Calculated properties

Crystal; Symmetry; Case; Theory; Remark; Result
Si2CGe; C2; (100) surface, 6.9 Å film; LDA; doubtful: it includes the strain energy of another functional's geometry; surface energy σ 1.42 J/m^2
(010) InGaAl₂N₄ surface; C2/m, no. 12; 7.5 Å film; HISS; -; CBM depth below vacuum 4.10 eV
YSc₂Te₄; C2/m, no. 12; -; HSE03; -; average DOS within approximately ±0.2 eV of the Fermi level 0.421 states/eV per atom
Ga₆TeSe₂S₃; P3m1, no. 156; Si atom occupying a Ga lattice site (site 5 of 6), 16.7% Si; r²SCAN+D3(BJ); -; "a 3.675 Å; c-axis lattice parameter 23.98 Å; mean distance between the dopant and its 4 nearest neighbours 2.547 Å; relative change in volume per atom -1.994 %"
Mo₄SSeTe₆; Cm, no. 8; neutral Se-on-Te antisite defect (site 3 of 6), 24-atom cell, from the pure elements; LDA; doubtful: it includes the strain energy of another functional's geometry; E_form -0.52 eV
HfSnPtS6; P312; sheet, 1 layer; HISS; -; calculated lowest direct band-gap energy E_dir 3.187 eV
alpha-alumina; R-3c, no. 167; P atom occupying an Al lattice site, 1 in 16; r²SCAN; -; substitution energy E_sub 7.87 eV
Ba₂Ca₂SbBiS; I4mm, no. 107; -; r²SCAN; -; volume per atom 36.1 Å^3/atom